{"compound": "gas-phase reaction WF6 + Si(OSiH3)3 → WF5 + SiF(OSiH3)3", "system": "second reactant: a molecular model of an E′ centre, which is a threefold Si with an unpaired electron; surface modeled: silica", "method": "transition-state theory with Eckart tunneling on ωB97M-V//ωB97X-D3(BJ)", "remark": "not checked against measurements; overstated, as the saddle lies below the reactants; strong spin-orbit coupling is left out", "log10 of the high-pressure-limit rate constant (cm³ molecule⁻¹ s⁻¹) at 100 °C": -14.0, "log10 of the high-pressure-limit rate constant (cm³ molecule⁻¹ s⁻¹) at 200 °C": -14.0, "log10 of the high-pressure-limit rate constant (cm³ molecule⁻¹ s⁻¹) at 300 °C": -13.9, "log10 of the high-pressure-limit rate constant (cm³ molecule⁻¹ s⁻¹) at 400 °C": -13.9}
{"compound": "vapor-phase SiHCl insertion into a bond of SiH(CH3)3 producing CH3Si(CH3)2SiH2Cl", "method": "transition-state theory with Eckart tunneling on CCSD(T)//ωB97X-D3(BJ)", "remark": "the same calculation in ωB97M-V missed its lab check on rates; overstated, as the saddle lies below the reactants; may be far slower at low pressure", "log10 of the high-pressure-limit rate constant (cm³ molecule⁻¹ s⁻¹) at 100 °C": -13.5, "log10 of the high-pressure-limit rate constant (cm³ molecule⁻¹ s⁻¹) at 200 °C": -13.7, "log10 of the high-pressure-limit rate constant (cm³ molecule⁻¹ s⁻¹) at 300 °C": -13.7, "log10 of the high-pressure-limit rate constant (cm³ molecule⁻¹ s⁻¹) at 400 °C": -13.8}
{"compound": "the gas-phase abstraction Ir(EtCp)(cod) + H → Ir(cyclo[C(CHCH3)CHCHCHCH])(cod) + H2", "system": "cod: 1,5-cyclooctadiene", "method": "transition-state theory with Eckart tunneling on r2SCAN-D4//ωB97X-D3(BJ)", "remark": "not checked against measurements", "log10 of the high-pressure-limit rate constant (cm³ molecule⁻¹ s⁻¹) at 100 °C": -9.2, "log10 of the high-pressure-limit rate constant (cm³ molecule⁻¹ s⁻¹) at 200 °C": -9.5, "log10 of the high-pressure-limit rate constant (cm³ molecule⁻¹ s⁻¹) at 300 °C": -9.6, "log10 of the high-pressure-limit rate constant (cm³ molecule⁻¹ s⁻¹) at 400 °C": -9.7}
{"compound": "gas-phase protolysis Ni(CH2CHCH2)Cp + CH3OH → Ni(CH2CHCH2)(CH3O) + CpH", "method": "transition-state theory with Eckart tunneling on PW6B95-D3(BJ)//ωB97X-D3(BJ)", "remark": "the same calculation in ωB97M-V missed its lab check on rates", "log10 of the high-pressure-limit rate constant (cm³ molecule⁻¹ s⁻¹) at 100 °C": -27.8, "log10 of the high-pressure-limit rate constant (cm³ molecule⁻¹ s⁻¹) at 200 °C": -24.7, "log10 of the high-pressure-limit rate constant (cm³ molecule⁻¹ s⁻¹) at 300 °C": -22.9, "log10 of the high-pressure-limit rate constant (cm³ molecule⁻¹ s⁻¹) at 400 °C": -21.6}
{"compound": "gas-phase reaction Ru(chd)(CO)2 + HOSiH2OSiH2OH → RuH(OSiH2OSiH2OH)(chd)(CO)2", "system": "second reactant: a molecular model of a pair of neighbouring silanols; surface modeled: silica; chd: 1,3-cyclohexadiene", "method": "transition-state theory with Eckart tunneling on ωB97M-V//ωB97X-D3(BJ)", "remark": "not checked against measurements; a proton relay through the neighboring OH wasn't searched, and can be far lower", "log10 of the high-pressure-limit rate constant (cm³ molecule⁻¹ s⁻¹) at 100 °C": -25.2, "log10 of the high-pressure-limit rate constant (cm³ molecule⁻¹ s⁻¹) at 200 °C": -23.5, "log10 of the high-pressure-limit rate constant (cm³ molecule⁻¹ s⁻¹) at 300 °C": -22.3, "log10 of the high-pressure-limit rate constant (cm³ molecule⁻¹ s⁻¹) at 400 °C": -21.4}
{"compound": "TiI4 + CH3CH(CH3)OH → Ti(CH3CH(CH3)O)I3 + HI (protonolysis, gas phase)", "method": "transition-state theory with Eckart tunneling on PBE0-D3(BJ)//ωB97X-D3(BJ)", "remark": "the same calculation in ωB97M-V missed its lab check on rates", "log10 of the high-pressure-limit rate constant (cm³ molecule⁻¹ s⁻¹) at 100 °C": -15.8, "log10 of the high-pressure-limit rate constant (cm³ molecule⁻¹ s⁻¹) at 200 °C": -15.6, "log10 of the high-pressure-limit rate constant (cm³ molecule⁻¹ s⁻¹) at 300 °C": -15.5, "log10 of the high-pressure-limit rate constant (cm³ molecule⁻¹ s⁻¹) at 400 °C": -15.3}
{"compound": "the gas-phase ligand exchange MoOF4 + AlH3 → MoH(O)F3 + AlH2F", "method": "transition-state theory with Eckart tunneling on PW6B95-D3(BJ)//ωB97X-D3(BJ)", "remark": "not checked against measurements; in ωB97M-V at 300 °C it's limited by collisions, so only an upper bound; overstated, as the saddle lies below the reactants; the pair may be trapped as a complex", "log10 of the high-pressure-limit rate constant (cm³ molecule⁻¹ s⁻¹) at 100 °C": -9.4, "log10 of the high-pressure-limit rate constant (cm³ molecule⁻¹ s⁻¹) at 200 °C": -9.3, "log10 of the high-pressure-limit rate constant (cm³ molecule⁻¹ s⁻¹) at 300 °C": -9.3, "log10 of the high-pressure-limit rate constant (cm³ molecule⁻¹ s⁻¹) at 400 °C": -9.2}
{"compound": "gas-phase reaction Hf(CH3)2Cp2 + Si(O)(OSiH3)2 → Hf(OSi(OSiH3)2(cyclo[CHCHCHCHCH]))(CH3)2Cp", "system": "second reactant: a molecular model of a silanone, which is an Si=O; surface modeled: silica", "method": "transition-state theory with Eckart tunneling on PBE0-D3(BJ)//ωB97X-D3(BJ)", "remark": "not checked against measurements; overstated, as the saddle lies below the reactants", "log10 of the high-pressure-limit rate constant (cm³ molecule⁻¹ s⁻¹) at 100 °C": -15.9, "log10 of the high-pressure-limit rate constant (cm³ molecule⁻¹ s⁻¹) at 200 °C": -16.0, "log10 of the high-pressure-limit rate constant (cm³ molecule⁻¹ s⁻¹) at 300 °C": -16.1, "log10 of the high-pressure-limit rate constant (cm³ molecule⁻¹ s⁻¹) at 400 °C": -16.1}
{"compound": "bimolecular gas-phase abstraction step SiCl3 + PtCl2(CO)2 → SiCl4 + PtCl(CO)2", "method": "transition-state theory with Eckart tunneling on PW6B95-D3(BJ)//ωB97X-D3(BJ)", "remark": "not checked against measurements; overstated, as the saddle lies below the reactants; strong spin-orbit coupling is left out", "log10 of the high-pressure-limit rate constant (cm³ molecule⁻¹ s⁻¹) at 100 °C": -9.7, "log10 of the high-pressure-limit rate constant (cm³ molecule⁻¹ s⁻¹) at 200 °C": -10.4, "log10 of the high-pressure-limit rate constant (cm³ molecule⁻¹ s⁻¹) at 300 °C": -11.2, "log10 of the high-pressure-limit rate constant (cm³ molecule⁻¹ s⁻¹) at 400 °C": -11.7}
{"compound": "reaction of Si(OCH3)4 with SiH4 to form CH3OSi(OCH3)(SiH3)OCH3 and CH3OH in the gas phase", "method": "transition-state theory with Eckart tunneling on PW6B95-D3(BJ)//ωB97X-D3(BJ)", "remark": "not checked against measurements", "log10 of the high-pressure-limit rate constant (cm³ molecule⁻¹ s⁻¹) at 100 °C": -48.7, "log10 of the high-pressure-limit rate constant (cm³ molecule⁻¹ s⁻¹) at 200 °C": -41.1, "log10 of the high-pressure-limit rate constant (cm³ molecule⁻¹ s⁻¹) at 300 °C": -36.1, "log10 of the high-pressure-limit rate constant (cm³ molecule⁻¹ s⁻¹) at 400 °C": -32.6}
{"compound": "the gas-phase protolysis WOF4 + HI → WOF3I + HF", "method": "transition-state theory with Eckart tunneling on ωB97M-V//ωB97X-D3(BJ)", "remark": "this method missed its lab check on rates", "log10 of the high-pressure-limit rate constant (cm³ molecule⁻¹ s⁻¹) at 100 °C": -22.1, "log10 of the high-pressure-limit rate constant (cm³ molecule⁻¹ s⁻¹) at 200 °C": -20.2, "log10 of the high-pressure-limit rate constant (cm³ molecule⁻¹ s⁻¹) at 300 °C": -18.9, "log10 of the high-pressure-limit rate constant (cm³ molecule⁻¹ s⁻¹) at 400 °C": -18.0}
{"compound": "exchange reaction PtCl2(CO)2(g) + BH3(g) → PtHCl(CO)2(g) + BH2Cl(g)", "method": "transition-state theory with Eckart tunneling on PW6B95-D3(BJ)//ωB97X-D3(BJ)", "remark": "not checked against measurements; overstated, as the saddle lies below the reactants", "log10 of the high-pressure-limit rate constant (cm³ molecule⁻¹ s⁻¹) at 100 °C": -11.2, "log10 of the high-pressure-limit rate constant (cm³ molecule⁻¹ s⁻¹) at 200 °C": -11.6, "log10 of the high-pressure-limit rate constant (cm³ molecule⁻¹ s⁻¹) at 300 °C": -11.9, "log10 of the high-pressure-limit rate constant (cm³ molecule⁻¹ s⁻¹) at 400 °C": -12.1}
{"compound": "gas-phase protolysis MoOCl4 + CH3CH(CH3)OH → MoO(CH3CH(CH3)O)Cl3 + HCl", "method": "transition-state theory with Eckart tunneling on r2SCAN-D4//ωB97X-D3(BJ)", "remark": "the same calculation in ωB97M-V missed its lab check on rates", "log10 of the high-pressure-limit rate constant (cm³ molecule⁻¹ s⁻¹) at 100 °C": -13.4, "log10 of the high-pressure-limit rate constant (cm³ molecule⁻¹ s⁻¹) at 200 °C": -13.8, "log10 of the high-pressure-limit rate constant (cm³ molecule⁻¹ s⁻¹) at 300 °C": -14.1, "log10 of the high-pressure-limit rate constant (cm³ molecule⁻¹ s⁻¹) at 400 °C": -14.2}
{"compound": "the gas-phase reaction MoO2Br2 + SiH(OSiH3)3 → MoH(O)2Br + SiBr(OSiH3)3", "system": "second reactant: a molecular model of a hydride; surface modeled: silica", "method": "transition-state theory with Eckart tunneling on PW6B95-D3(BJ)//ωB97X-D3(BJ)", "remark": "not checked against measurements", "log10 of the high-pressure-limit rate constant (cm³ molecule⁻¹ s⁻¹) at 100 °C": -29.2, "log10 of the high-pressure-limit rate constant (cm³ molecule⁻¹ s⁻¹) at 200 °C": -26.4, "log10 of the high-pressure-limit rate constant (cm³ molecule⁻¹ s⁻¹) at 300 °C": -24.6, "log10 of the high-pressure-limit rate constant (cm³ molecule⁻¹ s⁻¹) at 400 °C": -23.3}
{"compound": "the gas-phase addition MoO2Cl2 + N2H4 → MoO(NH2NH)(OH)Cl2", "method": "transition-state theory with Eckart tunneling on r2SCAN-D4//ωB97X-D3(BJ)", "remark": "not checked against measurements; may be far slower at low pressure", "log10 of the high-pressure-limit rate constant (cm³ molecule⁻¹ s⁻¹) at 100 °C": -20.7, "log10 of the high-pressure-limit rate constant (cm³ molecule⁻¹ s⁻¹) at 200 °C": -19.6, "log10 of the high-pressure-limit rate constant (cm³ molecule⁻¹ s⁻¹) at 300 °C": -18.8, "log10 of the high-pressure-limit rate constant (cm³ molecule⁻¹ s⁻¹) at 400 °C": -18.2}
{"compound": "gas-phase ligand exchange Ru(EtCp)2 + AlCl3 → Ru(EtCp)Cl + Al(EtCp)Cl2", "method": "transition-state theory with Eckart tunneling on ωB97M-V//ωB97X-D3(BJ)", "remark": "not checked against measurements; in ωB97M-V at 300 °C it's limited by the products' separation, so only an upper bound", "log10 of the high-pressure-limit rate constant (cm³ molecule⁻¹ s⁻¹) at 100 °C": -40.8, "log10 of the high-pressure-limit rate constant (cm³ molecule⁻¹ s⁻¹) at 200 °C": -33.7, "log10 of the high-pressure-limit rate constant (cm³ molecule⁻¹ s⁻¹) at 300 °C": -29.1, "log10 of the high-pressure-limit rate constant (cm³ molecule⁻¹ s⁻¹) at 400 °C": -25.8}
{"compound": "bimolecular gas-phase abstraction step CH3 + GeCl4 → CH3Cl + GeCl3", "method": "transition-state theory with Eckart tunneling on CCSD(T)//ωB97X-D3(BJ)", "remark": "this method's rates of abstraction were about tenfold off measurements; its basis overbinds saddles with such heavy atoms, so the barrier is probably too low", "log10 of the high-pressure-limit rate constant (cm³ molecule⁻¹ s⁻¹) at 100 °C": -23.7, "log10 of the high-pressure-limit rate constant (cm³ molecule⁻¹ s⁻¹) at 200 °C": -21.3, "log10 of the high-pressure-limit rate constant (cm³ molecule⁻¹ s⁻¹) at 300 °C": -19.8, "log10 of the high-pressure-limit rate constant (cm³ molecule⁻¹ s⁻¹) at 400 °C": -18.7}
{"compound": "exchange reaction RhCl(CO)2(g) + SiH2Cl2(g) → RhH(CO)2(g) + SiHCl3(g)", "method": "transition-state theory with Eckart tunneling on r2SCAN-D4//ωB97X-D3(BJ)", "remark": "not checked against measurements; overstated, as the saddle lies below the reactants", "log10 of the high-pressure-limit rate constant (cm³ molecule⁻¹ s⁻¹) at 100 °C": -9.8, "log10 of the high-pressure-limit rate constant (cm³ molecule⁻¹ s⁻¹) at 200 °C": -10.1, "log10 of the high-pressure-limit rate constant (cm³ molecule⁻¹ s⁻¹) at 300 °C": -10.8, "log10 of the high-pressure-limit rate constant (cm³ molecule⁻¹ s⁻¹) at 400 °C": -11.4}
{"compound": "exchange reaction HfF4(g) + Al(C2H5)3(g) → Hf(C2H5)F3(g) + Al(C2H5)2F(g)", "method": "transition-state theory with Eckart tunneling on ωB97M-V//ωB97X-D3(BJ)", "remark": "not checked against measurements; one step's saddle wasn't found in DFT; overstated, as the saddle lies below the reactants; the pair may be trapped as a complex", "log10 of the high-pressure-limit rate constant (cm³ molecule⁻¹ s⁻¹) at 100 °C": -9.9, "log10 of the high-pressure-limit rate constant (cm³ molecule⁻¹ s⁻¹) at 200 °C": -9.9, "log10 of the high-pressure-limit rate constant (cm³ molecule⁻¹ s⁻¹) at 300 °C": -10.3, "log10 of the high-pressure-limit rate constant (cm³ molecule⁻¹ s⁻¹) at 400 °C": -10.8}
{"compound": "gas-phase reaction CH3C(O)OH + cyclo[OSiH2OSiH2OSiH2] → CH3C(O)OSiH2OSiH2OSiH2OH", "system": "second reactant: a molecular model of a siloxane ring of three Si; surface modeled: silica", "method": "transition-state theory with Eckart tunneling on PBE0-D3(BJ)//ωB97X-D3(BJ)", "remark": "not checked against measurements", "log10 of the high-pressure-limit rate constant (cm³ molecule⁻¹ s⁻¹) at 100 °C": -21.8, "log10 of the high-pressure-limit rate constant (cm³ molecule⁻¹ s⁻¹) at 200 °C": -20.4, "log10 of the high-pressure-limit rate constant (cm³ molecule⁻¹ s⁻¹) at 300 °C": -19.4, "log10 of the high-pressure-limit rate constant (cm³ molecule⁻¹ s⁻¹) at 400 °C": -18.7}
{"compound": "the gas-phase abstraction BCl3 + CH3 → BCl2 + CH3Cl", "method": "transition-state theory with Eckart tunneling on PW6B95-D3(BJ)//ωB97X-D3(BJ)", "log10 of the high-pressure-limit rate constant (cm³ molecule⁻¹ s⁻¹) at 100 °C": -31.4, "log10 of the high-pressure-limit rate constant (cm³ molecule⁻¹ s⁻¹) at 200 °C": -27.4, "log10 of the high-pressure-limit rate constant (cm³ molecule⁻¹ s⁻¹) at 300 °C": -24.8, "log10 of the high-pressure-limit rate constant (cm³ molecule⁻¹ s⁻¹) at 400 °C": -23.0}
{"compound": "gas-phase reaction between MoOCl4 and SiH2Cl2 yielding the addition product Mo(SiH2ClO)Cl5", "method": "transition-state theory with Eckart tunneling on PW6B95-D3(BJ)//ωB97X-D3(BJ)", "remark": "not checked against measurements; may be far slower at low pressure", "log10 of the high-pressure-limit rate constant (cm³ molecule⁻¹ s⁻¹) at 100 °C": -28.8, "log10 of the high-pressure-limit rate constant (cm³ molecule⁻¹ s⁻¹) at 200 °C": -26.0, "log10 of the high-pressure-limit rate constant (cm³ molecule⁻¹ s⁻¹) at 300 °C": -24.1, "log10 of the high-pressure-limit rate constant (cm³ molecule⁻¹ s⁻¹) at 400 °C": -22.7}
{"compound": "the gas-phase silylation CrO2Cl2 + Si2H6 → CrO2(SiH3)Cl + SiH3Cl", "method": "transition-state theory with Eckart tunneling on PW6B95-D3(BJ)//ωB97X-D3(BJ)", "remark": "not checked against measurements", "log10 of the high-pressure-limit rate constant (cm³ molecule⁻¹ s⁻¹) at 100 °C": -33.0, "log10 of the high-pressure-limit rate constant (cm³ molecule⁻¹ s⁻¹) at 200 °C": -29.1, "log10 of the high-pressure-limit rate constant (cm³ molecule⁻¹ s⁻¹) at 300 °C": -26.6, "log10 of the high-pressure-limit rate constant (cm³ molecule⁻¹ s⁻¹) at 400 °C": -24.7}
{"compound": "gas-phase insertion TiCpCl3 + SiCl2 → Ti(SiCl3)CpCl2", "method": "transition-state theory with Eckart tunneling on ωB97M-V//ωB97X-D3(BJ)", "remark": "this method missed its lab check on rates; overstated, as the saddle lies below the reactants; may be far slower at low pressure", "log10 of the high-pressure-limit rate constant (cm³ molecule⁻¹ s⁻¹) at 100 °C": -14.8, "log10 of the high-pressure-limit rate constant (cm³ molecule⁻¹ s⁻¹) at 200 °C": -15.1, "log10 of the high-pressure-limit rate constant (cm³ molecule⁻¹ s⁻¹) at 300 °C": -15.3, "log10 of the high-pressure-limit rate constant (cm³ molecule⁻¹ s⁻¹) at 400 °C": -15.4}
{"compound": "gas-phase reaction CH3CH2OH + Si(OCH3)(OSiH3)3 → Si(OH)(OSiH3)3 + CH3CH2OCH3", "system": "second reactant: a molecular model of a methoxy group; surface modeled: silica", "method": "transition-state theory with Eckart tunneling on PW6B95-D3(BJ)//ωB97X-D3(BJ)", "remark": "not checked against measurements", "log10 of the high-pressure-limit rate constant (cm³ molecule⁻¹ s⁻¹) at 100 °C": -53.3, "log10 of the high-pressure-limit rate constant (cm³ molecule⁻¹ s⁻¹) at 200 °C": -45.3, "log10 of the high-pressure-limit rate constant (cm³ molecule⁻¹ s⁻¹) at 300 °C": -40.1, "log10 of the high-pressure-limit rate constant (cm³ molecule⁻¹ s⁻¹) at 400 °C": -36.3}
{"compound": "gas-phase abstraction Pt(CH3)2(cod) + H → Pt(CH2)(CH3)(cod) + H2", "system": "cod: 1,5-cyclooctadiene", "method": "transition-state theory with Eckart tunneling on ωB97M-V//ωB97X-D3(BJ)", "remark": "not checked against measurements", "log10 of the high-pressure-limit rate constant (cm³ molecule⁻¹ s⁻¹) at 100 °C": -13.8, "log10 of the high-pressure-limit rate constant (cm³ molecule⁻¹ s⁻¹) at 200 °C": -13.2, "log10 of the high-pressure-limit rate constant (cm³ molecule⁻¹ s⁻¹) at 300 °C": -12.8, "log10 of the high-pressure-limit rate constant (cm³ molecule⁻¹ s⁻¹) at 400 °C": -12.4}
{"compound": "gas-phase conversion of HfCl4 to Hf(HCOO)Cl3 via protonolysis by HCOOH with release of HCl", "method": "transition-state theory with Eckart tunneling on PBE0-D3(BJ)//ωB97X-D3(BJ)", "remark": "the same calculation in ωB97M-V missed its lab check on rates", "log10 of the high-pressure-limit rate constant (cm³ molecule⁻¹ s⁻¹) at 100 °C": -15.7, "log10 of the high-pressure-limit rate constant (cm³ molecule⁻¹ s⁻¹) at 200 °C": -15.3, "log10 of the high-pressure-limit rate constant (cm³ molecule⁻¹ s⁻¹) at 300 °C": -14.9, "log10 of the high-pressure-limit rate constant (cm³ molecule⁻¹ s⁻¹) at 400 °C": -14.7}
{"compound": "gas-phase protolysis Ni(CH2CHCH2)Cp + HCOOH → Ni(HCOO)Cp + CH3CHCH2", "method": "transition-state theory with Eckart tunneling on PW6B95-D3(BJ)//ωB97X-D3(BJ)", "remark": "the same calculation in ωB97M-V missed its lab check on rates; needs a change of spin, so may be far slower", "log10 k (k in cm³ molecule⁻¹ s⁻¹, 100 °C, triplet path, high-pressure limit)": -18.6, "log10 k (k in cm³ molecule⁻¹ s⁻¹, 200 °C, triplet path, high-pressure limit)": -17.6, "log10 k (k in cm³ molecule⁻¹ s⁻¹, 300 °C, triplet path, high-pressure limit)": -16.9, "log10 k (k in cm³ molecule⁻¹ s⁻¹, 400 °C, triplet path, high-pressure limit)": -16.4}
{"compound": "the gas-phase ligand exchange SiH2Cl2 + SiH2I2 → SiHCl2I + SiH3I", "method": "transition-state theory with Eckart tunneling on PBE0-D3(BJ)//ωB97X-D3(BJ)", "remark": "not checked against measurements", "log10 of the high-pressure-limit rate constant (cm³ molecule⁻¹ s⁻¹) at 100 °C": -36.5, "log10 of the high-pressure-limit rate constant (cm³ molecule⁻¹ s⁻¹) at 200 °C": -31.9, "log10 of the high-pressure-limit rate constant (cm³ molecule⁻¹ s⁻¹) at 300 °C": -28.8, "log10 of the high-pressure-limit rate constant (cm³ molecule⁻¹ s⁻¹) at 400 °C": -26.7}
{"compound": "gas-phase conversion of BCl3 to BCl2OCHO via protonolysis by HCOOH with release of HCl", "method": "transition-state theory with Eckart tunneling on PW6B95-D3(BJ)//ωB97X-D3(BJ)", "remark": "the same calculation in ωB97M-V missed its lab check on rates; overstated, as the saddle lies below the reactants", "log10 of the high-pressure-limit rate constant (cm³ molecule⁻¹ s⁻¹) at 100 °C": -14.4, "log10 of the high-pressure-limit rate constant (cm³ molecule⁻¹ s⁻¹) at 200 °C": -14.4, "log10 of the high-pressure-limit rate constant (cm³ molecule⁻¹ s⁻¹) at 300 °C": -14.3, "log10 of the high-pressure-limit rate constant (cm³ molecule⁻¹ s⁻¹) at 400 °C": -14.2}
{"compound": "gas-phase reaction MoH2Cp2 + Si(NH2)4 → MoH(NH2)Cp2 + SiH(NH2)3", "system": "second reactant: a molecular model of an amino group; surface modeled: silicon nitride", "method": "transition-state theory with Eckart tunneling on PW6B95-D3(BJ)//ωB97X-D3(BJ)", "remark": "not checked against measurements", "log10 of the high-pressure-limit rate constant (cm³ molecule⁻¹ s⁻¹) at 100 °C": -46.3, "log10 of the high-pressure-limit rate constant (cm³ molecule⁻¹ s⁻¹) at 200 °C": -39.9, "log10 of the high-pressure-limit rate constant (cm³ molecule⁻¹ s⁻¹) at 300 °C": -35.7, "log10 of the high-pressure-limit rate constant (cm³ molecule⁻¹ s⁻¹) at 400 °C": -32.7}
{"compound": "the gas-phase abstraction Rh(acac)3 + OH → Rh(CH3C(O)CHC(CH2)O)(acac)2 + H2O", "system": "acac: acetylacetonate", "method": "transition-state theory with Eckart tunneling on PW6B95-D3(BJ)//ωB97X-D3(BJ)", "remark": "not checked against measurements; overstated, as the saddle lies below the reactants", "log10 of the high-pressure-limit rate constant (cm³ molecule⁻¹ s⁻¹) at 100 °C": -11.3, "log10 of the high-pressure-limit rate constant (cm³ molecule⁻¹ s⁻¹) at 200 °C": -11.6, "log10 of the high-pressure-limit rate constant (cm³ molecule⁻¹ s⁻¹) at 300 °C": -11.8, "log10 of the high-pressure-limit rate constant (cm³ molecule⁻¹ s⁻¹) at 400 °C": -11.9}